Calculated properties

MoF6 adsorbed on bare (111) face of copper (0.88 nm² of surface per supercell) was studied in optB88-vdW//r2SCAN+rVV10 (remark: not checked against measurements), where its molecular adsorption energy (negative if bound) equals -1.04 eV. Within rev-vdW-DF2//r2SCAN+rVV10, MoO2Cl2 adsorbed on a full inhibitor layer of methanesulfonic acid (bound by MeSO3H + NH2* → CH3SO3* + NH3; 3.4 per nm²) on amorphous Si3N4 with 4.3×10¹⁴ cm⁻² NH2 and 4.3×10¹⁴ cm⁻² NH (1.16 nm² of surface per supercell) (remark: not checked against measurements; one patch of a glass that a learned potential made; the slab has a lower form) is found to have a molecular adsorption energy (negative if bound) of -0.58 eV.